Computed values

Compound	Method	Remark	Result
c-[C(C(C)(CH3))CHCC(CH2)CHCH]* → c-[C(C(C)(CH3))CCC(CH2)CHCH]* + H* on Ru(0001)	optB88-vdW//rev-vdW-DF2	the same calculation in rev-vdW-DF2 missed its lab check	activation barrier from the adsorbed reactant 0.80 eV
the reaction Ti(C6H6)* → Ti(cyclo[CCHCHCHCHCH])* + H* on N/Ti-terminated TiN(100)	optB88-vdW//rev-vdW-DF2	the same calculation in rev-vdW-DF2 missed its lab check	activation barrier from the adsorbed reactant 1.62 eV
the reaction BBB* → B2* + B* on Ni-terminated δ-Ni2Si(100) (axes b < a < c)	rev-vdW-DF2	this method missed its lab check; the saddle has no imaginary mode on a rigid slab; the surface itself rearranges	activation barrier from the adsorbed reactant 0.68 eV
CH3C(CH2)NCCH2(ads) → CH3C(CH)NCCH2(ads) + H(ads) on Si-terminated CoSi2(111)	rev-vdW-DF2	this method missed its lab check	activation barrier from the adsorbed reactant 0.43 eV; energy of the transition state relative to the gas-phase reactant -1.92 eV